| Compound | System | Functional | Remark | Valence band edge relative to the wurtzite VBM, with levels aligned at the anions [eV] | Conduction band minimum relative to that of the wurtzite phase, anion-aligned [eV] |
|---|---|---|---|---|---|
| Zn0.67Mg0.33O in the flat-layer P6_3/mmc-type hexagonal structure (planarity imposed), 4.17% of cation sites occupied by Be | fully relaxed, single Zn30Mg16Be2O48 SQS | HSE06 on r2SCAN+rVV10 geometries | not checked against measurements | 0.25 | 0.10 |
| GaN:Sr,Sn (16.7 and 16.7 cat%, respectively), layered hexagonal structure with the layers fixed flat | fully relaxed, single Ga32Sr8Sn8N48 SQS | HSE06 on r2SCAN+rVV10 geometries | not checked against measurements | -0.14 | -0.04 |
| zinc-blende phase of GaN in which calcium substitution for 18.8% of the cations is compensated by vacancies on 6.25% of the nitrogen sublattice | fully relaxed, single Ga39Ca9N45 SQS | HSE06 on r2SCAN+rVV10 geometries | not checked against measurements | -0.07 | 0.29 |
| zinc blende AlN with Be on 16.7% of the cation sites and Sn on 16.7% of the cation sites | stress-free, one quasi-random Al32Be8Sn8N48 cell | HSE06 on r2SCAN+rVV10 geometries | not checked against measurements | -0.31 | 0.05 |
| B1-phase AlN with Mg occupying 12.5% and Zr occupying 12.5% of cation sites | fully relaxed, single Al36Mg6Zr6N48 SQS | HSE06 on r2SCAN+rVV10 geometries | not checked against measurements | 0.72 | -0.93 |
| layered hexagonal (held flat) AlN with In on 4.17% of the cation sites and Lu on 4.17% of the cation sites | stress-free, one quasi-random Al44In2Lu2N48 cell | HSE06 on r2SCAN+rVV10 geometries | not checked against measurements | 1.17 | 0.27 |
| zinc blende AlN:P with P on 8.33% of anion sites | variable-cell relaxation to zero stress, Al48P4N44 supercell | HSE06 on r2SCAN+rVV10 geometries | not checked against measurements | 0.63 | -1.49 |
| rock salt ZnO with Li on 16.7% of the cation sites and In on 16.7% of the cation sites | stress-free, one quasi-random Zn32Li8In8O48 cell | HSE06 on r2SCAN+rVV10 geometries | not checked against measurements | -0.25 | 0.61 |